Calculated properties

Compound	Theory	Remark	log₁₀ of the forward rate constant kf (s⁻¹) at 200 °C	log₁₀ of the forward rate constant kf (s⁻¹) at 300 °C	log₁₀ of the forward rate constant kf (s⁻¹) at 400 °C	Base-10 logarithm of the per-site reverse rate constant in s⁻¹ at 300 °C and unit coverages
decomposition of adsorbed Mo(CH3)F5 to adsorbed MoF5 and adsorbed CH3 on the Mo(321) surface	harmonic transition-state theory on r2SCAN+rVV10//rev-vdW-DF2	the same calculation in rev-vdW-DF2 missed its lab check on barriers; further bonds break past the saddle	12.4	12.4	12.4	-3.4
elementary step CH2OH* + * → HCHO* + H* on Ru(10-11)	harmonic transition-state theory on rev-vdW-DF2	this method missed its lab check on barriers	8.7	9.5	10.1	1.1